First-principles data

Calculations on an In-for-Mg substitution (In(Mg)) in antiperovskite MgCo₃C (space group Pm3̄m, #221) (with 12.5% indium) with HISS (remark: doubtful: the cell isn't fully relaxed) yield a N(E) within ~0.4 eV of E_F of 0.214 states/eV per atom, a spin polarization near the Fermi level of -63.35 %, a total spin magnetic moment of the cell of 43.04 Bohr magnetons and a largest single-site spin moment (m_max) of 1.873 Bohr magnetons.
With LDA, we obtain for TiWMo₂Co₁₂ (space group P6̄m2, #187) a N(E) within ~0.4 eV of E_F of 0.978 states/eV per atom.
Calculations on a Sn-for-In substitution (Sn(In)) in Pd₃Cu₃In₂ (space group Pmmm, #47) (1 out of 8) with PBEsol yield a N(E) within ~0.4 eV of E_F of 0.332 states/eV per atom.
With MS-B86bl, we obtain for NbPt₆Ga (space group P4/mmm, #123) a N(E) within ~0.4 eV of E_F of 0.440 states/eV per atom.
Calculations on Y₂Ir₃PdGa₄ (space group C222, #21) with PBEsol yield a N(E) within ~0.4 eV of E_F of 0.540 states/eV per atom.
Calculations on VSn2PtSe8 (space group P2/m) with r2SCAN+D3(BJ) yield a N(E) within ~0.4 eV of E_F of 0.416 states/eV per atom, a spin polarization near the Fermi level of 38.37 % and a largest single-site spin moment (m_max) of 1.666 Bohr magnetons.
With mBEEF, we obtain for a Nb-for-Ru substitution (Nb(Ru)) in Ru₂Al₃ (space group I4/mmm, #139) (1 out of 10) a N(E) within ~0.4 eV of E_F of 0.284 states/eV per atom.
With r2SCAN, we obtain for neutral antisite Rh on the Ti sublattice (Rh(Ti)) in TiRhCu₂ (space group P4/mmm, #123) (supercell of 32 atoms) a N(E) within ~0.4 eV of E_F of 0.793 states/eV per atom.